Computed values

## eta-Ti₃N₂
PET-OMat-S (machine-learned potential) results
elastic constant C44: 58.68 GPa
Poisson's ratio (Hill average): 0.298
longitudinal speed of sound in a polycrystal: 7.830 km/s
transverse speed of sound in a polycrystal: 4.201 km/s
elastic Debye temperature: 621.7 K

## tetragonal CoCdOS (space group P4/nmm, No. 129)
WC results
density of states within about 0.2 eV of the Fermi level: 0.549 states/eV per atom
spin polarisation near the Fermi level: -22.94 %
largest spin moment on one atom: 0.601 μB

## Al8P5Sb3 (space group Pm), +2.25% biaxial strain in the (010) plane
PBEsol results
remark: without LO-TO splitting
highest zone-center phonon frequency: 422 cm-1

## monoclinic AlGa₄PN₃Sb (space group Cm, No. 8)
PET-MAD-S 1.6 (machine-learned potential) results
remark: doubtful: the cell and its end members may not have kept one structure
energy of mixing from Ga4AlP4Sb and Ga4AlN4Sb in the Imm2 structure: 107.1 meV/atom

## BeO (space group F-43m), +1.5% biaxial strain in the (001) plane
r2SCAN results
density: 2.975 g/cm³
mean distance to the nearest neighbour: 1.655 Å
shortest distance from Be to its first shell of neighbours: 1.655 Å
longest distance from Be to its first shell of neighbours: 1.655 Å
strain normal to the (001) plane: -1.317 %
measured: unstrained BeO (wurtzite, P63mc): density 3.01 g/cm³ (X-ray density)

## Ga2Al3O8 (space group C2/m), +2% biaxial strain in the (010) plane, other dimensions held
r2SCAN results
calculated band gap: 0.00 eV

## orthorhombic SiSn (space group Pmna, No. 53)
GFN1-xTB (tight binding) results
volume: 26.5 Å³/atom

## rhombohedral Ga₃Al₂P₂Bi₃ (space group R3m, No. 160)
MS0 results
remark: doubtful: it includes the strain energy of another functional's geometry
formation energy: -0.14 eV/atom

## hexagonal InSc₄N₂S (space group P6̄m2, No. 187)
PBEsol results
remark: doubtful
resistivity from phonons at 300 K (in the basal plane): 16.27 μΩ cm

## Mg3HgS4 (space group P-43m), at 1 GPa
evGW@r2SCAN results
calculated band gap: 3.91 eV

## tetragonal AlHCl (space group I4/mmm, No. 139)
r2SCAN results
remark: doubtful: two programs disagree under PBEsol
lattice constant c: 17.07 Å

## orthorhombic ScAsO₄ (space group Pbcn, No. 60)
PBEsol results
static dielectric constant: 19.7

## tetragonal Zr₄Se₃S (space group I4mm, No. 107)
r2SCAN results
volume: 20.2 Å³/atom

## tetragonal Ga₂GeSe (space group I4̄2d, No. 122), at 8 gigapascals
r2SCAN results
volume: 21.4 Å³/atom

## tetragonal Sn₂ZrGeO₈ (space group I4̄, No. 82)
PBEsol results
formation energy: -2.10 eV/atom

## tetragonal GaSrN (space group P4/nmm, No. 129), -3% uniaxial deformation along [100], cell otherwise fixed
HSE06 results
density of states within about 0.2 eV of the Fermi level: 0.150 states/eV per atom
energy relative to the unstrained cell: 6.434 meV/atom
uniaxial stress, positive in tension: -3.787 GPa